* amorphous In-Ga oxide (In:Ga = 1:5), O atom (bonded to 3 Ga; 2.52 Å from the defect) at interstitial H (charge +1; as a hydroxyl; nearest metals Ga at 2.3 Å, In at 2.4 Å, Ga at 2.5 Å, In at 2.7 Å and Ga at 2.8 Å): HSE06 on r²SCAN geometries (remark: such values missed their lab check; a learned potential made the glass) ¹⁷O QCC (C_Q) 4.69 MHz
* O vacancy near the interface of m-HfO<sub>2</sub>(001) on a-SiO<sub>2</sub>, 0.7 Å into the monoclinic HfO2 from interface 1: r²SCAN (remark: one site in one model; a metastable level in HSE06; the defect moves or rebonds away from this site; the same calculation in HSE06 missed its lab check) ε(+2/+1) − E<sub>VBM</sub> (monoclinic HfO<sub>2</sub>) 4.03 eV
* monoclinic HfO2 (P21/c), Lu on Hf's site next to Nb on Hf's site, charge +1, spin 1/2, about C1 symmetry, nucleus: Nb with 7 O at 1.89 to 2.25 Å, part of the defect, 3.7 Å from the atom with the most spin: DD-PBE0 on HSE06 geometries net unpaired spin inside the atomic Voronoi polyhedron -0.002 electrons
* ZnSe (space group F-43m) doped with Cu to 1.4×10²¹ cm⁻³ (6.25% substitution of Zn), periodic array of neutral dopants, at the undoped r2SCAN lattice, no spin-orbit coupling: TASK on r²SCAN geometries (remark: not checked against measurements; its carriers are neither clearly free nor bound; the valence band edge is ill-defined) energy shift on doping of the lowest component of the split valence band maximum in the minority-spin channel -0.426 eV, spectral weight of the lowest minority-spin level formed by the splitting of the top of the valence band 28 %, ΔE on doping, 2nd-lowest split VBM level (minority spin) 0.396 eV, spectral weight of the second-lowest VBM-derived level (minority spin) 70 %